Zr on a Ni site at the Σ9 (221)[1-10] symmetric tilt grain boundary of CsCl-structured NiAl, areal solute density 1/0.74 nm⁻² by DFT-r2SCAN (remark: not checked against measurements; a lower, rearranged form isn't counted) → segregation energy from a substitutional site in bulk NiAl (negative if bound) (most stable site) -1.63 eV